{"compound": "La2BeSiO6(211) surface", "space_group": "Fm-3m, #225", "method": "r2SCAN meta-GGA", "specific surface energy [J/m2]": 0.97}
{"compound": "CdSc2O4(100) surface", "space_group": "Fd-3m, #227", "method": "r2SCAN meta-GGA", "specific surface energy [J/m2]": 1.27}
{"compound": "sulfur(13-41) surface", "space_group": "R-3, #148", "method": "r2SCAN+rVV10", "specific surface energy [J/m2]": 0.19}
{"compound": "NF3", "space_group": "P-3", "system": "(11-23) surface", "method": "r2SCAN+rVV10", "specific surface energy [J/m2]": 0.06}
{"compound": "neodymium magnesium titanate(111) surface", "space_group": "P2_1/c, #14", "method": "r2SCAN+rVV10", "specific surface energy [J/m2]": 1.56}
{"compound": "MnIrSn", "space_group": "F-43m", "system": "(111) surface", "method": "r2SCAN meta-GGA", "specific surface energy [J/m2]": 1.26}
{"compound": "BaLaTi2O5N(210) surface", "space_group": "Pmc2_1, #26", "method": "r2SCAN meta-GGA", "specific surface energy [J/m2]": 1.13}
{"compound": "OsGeSi", "space_group": "Cmce", "system": "(101) surface", "method": "r2SCAN meta-GGA", "specific surface energy [J/m2]": 1.41}
{"compound": "Aurivillius-phase Bi2W2O9(100) surface", "space_group": "Pbcn, #60", "method": "r2SCAN meta-GGA", "specific surface energy [J/m2]": 0.91}
{"compound": "Cu2AuGa8(111) surface", "space_group": "P4/mmm, #123", "method": "r2SCAN meta-GGA", "specific surface energy [J/m2]": 0.83}
{"compound": "BaLa2S2F4", "space_group": "I4/mmm", "system": "(110) surface", "method": "r2SCAN meta-GGA", "specific surface energy [J/m2]": 0.50}
{"compound": "yttrium bismuthide(30-31) surface", "space_group": "P-6m2, #187", "method": "r2SCAN meta-GGA", "remark": "perhaps lowered by a distortion", "specific surface energy [J/m2]": 0.79}